First-principles data

Calculations on GaZnCr₄N₂ in P6̄m2 with r²SCAN yield an elastic shear modulus of 107 GPa, a Young modulus of 256 GPa, a Poisson's ratio σ of 0.20, a mass per unit volume of 6.62 g cm⁻³, a bulk modulus under hydrostatic loading of 141 GPa and an A_U of 0.03.
With r²SCAN+rVV10, we obtain for Nb₂TaSe₄S₂ in Cm a Bader volume averaged over Ta sites of 13.1 Å^3, a Bader volume averaged over Nb sites of 13.6 Å^3, a Bader volume averaged over Se sites of 26.2 Å^3 and a Bader volume averaged over S sites of 24.2 Å^3.
Calculations on V₄CuTe₈ in F4̄3m with r²SCAN+rVV10 yield a saturation magnetization of 0.25 T and a spin polarization at the Fermi level of -30 %.
With r²SCAN, we obtain for Au₅Ag₂Sb in Cmmm a DOS(E_F) (with SOC) of 0.30 per eV per atom.
With r²SCAN+U, we obtain for NiCuLi₂O₄ in C2/c a magnetic moment per atom of 0.0 μB per atom.
Calculations on C11H9F2NO3 in P21 with r²SCAN+rVV10 yield an energy separation ΔE to the next valence band of 0.00 eV.
With r²SCAN, we obtain for HfTiCoRh in F-43m an ε_2^inter(0.5 eV) of 73, an ε_2^inter(0.75 eV) of 41, an ε_2^inter(1 eV) of 27, an ε_2^inter(1.25 eV) of 20, an ε_2^inter(1.5 eV) of 18 and an ε_2^inter(2 eV) of 18.
With r²SCAN, we obtain for AuMg₅Y₆ in Cmmm an unscreened Drude plasma frequency ħω_p of 2.78 eV, a minimum unscreened plasma energy over polarizations of 2.43 eV, a lowest-energy plasmon of 11.56 eV, a localised surface plasmon Q factor (−ε_1/ε_2) for 633 nm light of 0.21, a solar absorptance of an opaque sample of 44 % and a daylight transmittance of a 10 nm film of 30 %.